orthorhombic Fe4Ni3Pt4 (Immm, No. 71) was studied in r²SCAN, where its distance between the nearest iron and nickel atoms equals 2.54 angstrom, its distance between the nearest iron and platinum atoms equals 2.60 angstrom and its distance between the nearest nickel and platinum atoms equals 2.61 angstrom. tetragonal K2AcRu2O7 (I4/mmm, No. 139) was studied in r²SCAN, where its distance between the nearest ruthenium and oxygen atoms equals 1.82 angstrom, its distance between the nearest actinium and oxygen atoms equals 2.70 angstrom and its distance between the nearest potassium and oxygen atoms equals 2.72 angstrom. FeUBr6 (C2/m) was studied in r2SCAN+U+rVV10, where its distance between the nearest iron and bromine atoms equals 2.62 angstrom and its distance between the nearest uranium and bromine atoms equals 2.77 angstrom. Within r²SCAN, orthorhombic LuFe5P3 (Pnma, No. 62) is found to have a distance between the nearest iron and phosphorus atoms of 2.27 angstrom and a distance between the nearest lutetium and phosphorus atoms of 2.78 angstrom. Within r²SCAN, hexagonal Hf3Zr3CoAs2 (P-62m, No. 189) is found to have a distance between the nearest hafnium and cobalt atoms of 2.54 angstrom and a distance between the nearest zirconium and arsenic atoms of 2.87 angstrom. Within r2SCAN+U+rVV10, monoclinic K3Cu2NiBr9 (C2/m, No. 12) is found to have a distance between the nearest nickel and bromine atoms of 2.42 angstrom, a distance between the nearest copper and bromine atoms of 2.45 angstrom and a distance between the nearest potassium and bromine atoms of 3.18 angstrom. Within r2SCAN+U, trigonal RbBiMnF6 (P312, No. 149) is found to have a distance between the nearest manganese and fluorine atoms of 2.13 angstrom, a distance between the nearest bismuth and fluorine atoms of 2.27 angstrom and a distance between the nearest rubidium and fluorine atoms of 2.85 angstrom. Within r²SCAN, hexagonal PdPtAg2 (P63/mmc, No. 194) is found to have a closest Ag–Ag contact distance of 2.80 angstrom, a closest Pd–Pd contact distance of 2.80 angstrom and a closest Pt–Pt contact distance of 2.80 angstrom.